Calculated properties

* reaction SiH2I2* → SiH2I* + I* on Si-terminated CoSi2(111) precovered with 3.4 (EtCp) per nm², 1.49 nm² surface supercell: harmonic transition-state theory on r²SCAN+rVV10//rev-vdW-DF2 (remark: the same calculation in rev-vdW-DF2 missed its lab check on clean surfaces' barriers; the layer rearranges into a higher form than its reference, and a lower one may exist; the layer has a lower arrangement that the search missed; a lower path may have been missed; no saddle, and the path may rise further) log10 of the backward rate constant in s⁻¹ (300 °C, per site at unit coverages) -12.6
* Ni(cyclo[CCHCHCHCH])(CH2CHCH2)* → Ni(CH2CHCH2)* + cyclo[CCHCHCHCH]* on Al-terminated NiAl(100): harmonic transition-state theory on RPBE//rev-vdW-DF2 (remark: the saddle has no imaginary mode on a rigid slab; close to its periodic image, so may depend on the cell's size) log10 of the backward rate constant in s⁻¹ (300 °C, per site at unit coverages) 3.6
* the reaction HI* → H* + I* on Al/Rh-terminated RhAl(110) precovered with 7.9 P per nm², 1.01 nm² cell: harmonic transition-state theory on r²SCAN+rVV10//rev-vdW-DF2 (remark: the same calculation in rev-vdW-DF2 missed its lab check on clean surfaces' barriers; the surface itself rearranges; the layer rearranges into a lower form than its reference; the layer has a lower arrangement that the search missed; the search may have missed a lower arrangement of the layer; the products may have a lower form, or attract; no saddle, as the path falls straight to the products; may be too fast, as any rise to the separated fragments isn't counted; a reactant or product has no intact minimum) log10 of the backward rate constant in s⁻¹ (300 °C, per site at unit coverages) 9.6
* dissociation of adsorbed Mo(CO)6 into adsorbed Mo(CO)5 and CO on the (110) surface of tetragonal MoSi2, Mo/Si-terminated: harmonic transition-state theory on rev-vdW-DF2 (remark: this method missed its lab check on barriers; a pose with a barely broken bond is lower; DFT didn't follow the whole path; the saddle is mainly another motion than the bond's breaking) log10 of the backward rate constant in s⁻¹ (300 °C, per site at unit coverages) -11.7
* elementary step HCOOH* → HCOO* + H* on O-covered Mo(110) with 6.2 preadsorbed O atoms per nm², 1.12 nm² surface supercell: harmonic transition-state theory on RPBE//rev-vdW-DF2 (remark: the barrier may be too high, as the path starts above the reactants' lowest state) log10 of the backward rate constant in s⁻¹ (300 °C, per site at unit coverages) 2.3
* reaction TaH3Cp2* → TaH3(Cp)* + (Cp)* on N-terminated ε-TaN(10-11): harmonic transition-state theory on rev-vdW-DF2 (remark: this method missed its lab check on barriers; it probably has a faster way to split) log10 of the backward rate constant in s⁻¹ (300 °C, per site at unit coverages) -8.5, log10 of the reaction probability per collision from the gas (300 °C) 0.0
* reaction Ru(C2H5)(Cp)* → Ru(C2H5)* + (Cp)* on Ru(10-11): harmonic transition-state theory on RPBE//rev-vdW-DF2 (remark: the barrier may be too low, as DFT didn't follow the whole path) log10 of the backward rate constant in s⁻¹ (300 °C, per site at unit coverages) 4.1
* the reaction H2* → 2 H* on Si-terminated Mo3Si(110) precovered with 17.7 H per nm², 1.35 nm² cell: harmonic transition-state theory on rev-vdW-DF2 (remark: this method missed its lab check on clean surfaces' barriers; the layer rearranges into a higher form than its reference, and a lower one may exist; an adsorbed state may be short-lived; the search may have missed a lower arrangement of the layer) log10 of the backward rate constant in s⁻¹ (300 °C, per site at unit coverages) 10.9